Simulation summary

r2SCAN predicts that PbNi2O3 (Cmmm, orthorhombic) (P = 4 GPa) has a longest distance from Ni to its first shell of neighbours of 1.883 Å and a change in volume of -3.956 %.
PBE predicts that Ni3Cu3Sn2 (Amm2, orthorhombic) (-1.2% biaxial strain parallel to (100)) has a longest distance from Ni to its first shell of neighbours of 2.795 Å and a strain normal to the (100) plane of 1.102 %.
PBEsol predicts that MnP-type nickel monosilicide (-3% biaxial strain parallel to (010)) has a longest distance from Ni to its first shell of neighbours of 2.643 Å and a strain normal to the (010) plane of 3.631 %.
PBEsol predicts that Fe4Ni3 (Immm, orthorhombic) has a longest distance from Ni to its first shell of neighbours of 2.549 Å.
PBE gives RuCoPdNi (Pmmm, orthorhombic) (-3% biaxial strain parallel to (001)) a longest distance from Ni to its first shell of neighbours of 2.711 Å and a strain normal to the (001) plane of 2.883 %.
PBEsol predicts that PdNiSi2 (Pmn21) (-3.6% biaxial strain in the (010) plane) has a longest distance from Ni to its first shell of neighbours of 2.934 Å and a strain normal to the (010) plane of 4.425 %.
PBE gives orthorhombic TiNiSi (+2% biaxial strain parallel to (001)) a longest distance from Ni to its first shell of neighbours of 2.971 Å and a strain normal to the (001) plane of -1.326 %.
PBEsol gives PdNiGe2 (Pmn21, orthorhombic) a longest distance from Ni to its first shell of neighbours of 2.929 Å.
PBE predicts that La2Ni5Cu5 (Amm2, orthorhombic) (-3% biaxial strain parallel to (001)) has a longest distance from Ni to its first shell of neighbours of 3.092 Å and a strain normal to the (001) plane of 3.189 %.
PBEsol predicts that orthorhombic nickel germanide has a longest distance from Ni to its first shell of neighbours of 2.766 Å.
PBEsol gives Ni3Al4 (C2/m, monoclinic) (under uniaxial strain of +1% in the [010] direction) a longest distance from Ni to its first shell of neighbours of 2.502 Å and a mean transverse strain of -0.303 %.
PBEsol gives IrNiSi2 (Pmm2) (+1% biaxial strain in the (001) plane) a longest distance from Ni to its first shell of neighbours of 2.935 Å and a strain normal to the (001) plane of -0.739 %.
LDA predicts that NiAuSn8 (C222, orthorhombic) (+2% biaxial strain parallel to (001)) has a longest distance from Ni to its first shell of neighbours of 2.692 Å and a strain normal to the (001) plane of -1.452 %.
PBE predicts that PtNiCu2 (C2/m, monoclinic) (+3% biaxial strain parallel to (010)) has a longest distance from Ni to its first shell of neighbours of 2.712 Å and a strain normal to the (010) plane of -2.039 %.
PBE gives orthorhombic Ni3Sb (under uniaxial strain of +1% in the [001] direction) a longest distance from Ni to its first shell of neighbours of 2.705 Å and a mean transverse strain of -0.345 %.
PBEsol predicts that DyLaNi2C4 (Amm2, orthorhombic) (+1.2% biaxial strain parallel to (001)) has a longest distance from Ni to its first shell of neighbours of 1.978 Å and a strain normal to the (001) plane of -0.893 %.
PBEsol gives CoNiGeSi (Pmm2, orthorhombic) (-2.4% biaxial strain parallel to (010)) a longest distance from Ni to its first shell of neighbours of 2.388 Å and a strain normal to the (010) plane of 2.866 %.
PBEsol predicts that Ni3Ag3Sn2 (Pmm2, orthorhombic) (+1% biaxial strain parallel to (010)) has a longest distance from Ni to its first shell of neighbours of 2.978 Å and a strain normal to the (010) plane of -1.186 %.
PBE gives Co2Ni3Si10 (C2/m, monoclinic) (-2% biaxial strain parallel to (001)) a longest distance from Ni to its first shell of neighbours of 2.354 Å and a strain normal to the (001) plane of 1.895 %.
PBE gives Ni3Fe (Pmmn, orthorhombic) (+1% biaxial strain parallel to (001)) a longest distance from Ni to its first shell of neighbours of 2.558 Å and a strain normal to the (001) plane of -0.805 %.
PBEsol predicts that Li2NiAlO4 (C2/m, monoclinic) (-0.75% biaxial strain parallel to (001)) has a longest distance from Ni to its first shell of neighbours of 1.960 Å and a strain normal to the (001) plane of 0.450 %.
PBEsol gives NiCu3Al3 (Cm) (-0.75% uniaxial strain along [010]) a longest distance from Ni to its first shell of neighbours of 3.075 Å and a mean transverse strain of 0.418 %.
PBE predicts that HfTi2Ni3Sn3 (Imm2) (-0.8% uniaxial strain along [001]) has a longest distance from Ni to its first shell of neighbours of 2.654 Å and a mean transverse strain of 0.202 %.
PBE predicts that RuCo5Ni (Cm, monoclinic) (under uniaxial strain of +1.2% in the [010] direction) has a longest distance from Ni to its first shell of neighbours of 2.559 Å and a mean transverse strain of -0.369 %.
PBE predicts that Mn2Fe2PdNi3 (Pmmm, orthorhombic) (under uniaxial strain of -1.5% in the [010] direction) has a longest distance from Ni to its first shell of neighbours of 2.683 Å and a mean transverse strain of 0.574 %.
PBEsol predicts that MnNiF4 (Cmmm, orthorhombic) (+1% biaxial strain parallel to (001)) has a longest distance from Ni to its first shell of neighbours of 2.032 Å and a strain normal to the (001) plane of -0.955 %.
LDA gives monoclinic Ni4B3 (+2% biaxial strain parallel to (001)) a longest distance from Ni to its first shell of neighbours of 2.236 Å and a strain normal to the (001) plane of -1.901 %.
PBE gives Ir3Ni3Cd8 (C2/m, monoclinic) (+1.6% biaxial strain parallel to (010)) a longest distance from Ni to its first shell of neighbours of 3.204 Å and a strain normal to the (010) plane of -1.769 %.
PBE gives HfNiGe2 (Pmc21, orthorhombic) a longest distance from Ni to its first shell of neighbours of 2.554 Å.
PBE gives MnFe4Pt2Ni3 (Pm, monoclinic) (under uniaxial strain of -0.5% in the [010] direction) a longest distance from Ni to its first shell of neighbours of 2.692 Å and a mean transverse strain of 0.131 %.
PBE predicts that Pt3NiGe2Si2 (Pm, monoclinic) (+2.4% biaxial strain parallel to (001)) has a longest distance from Ni to its first shell of neighbours of 3.161 Å and a strain normal to the (001) plane of -2.405 %.
r2SCAN predicts that PtCo2NiB4 (Pm, monoclinic) (-1% biaxial strain parallel to (100)) has a longest distance from Ni to its first shell of neighbours of 2.217 Å and a strain normal to the (100) plane of 1.072 %.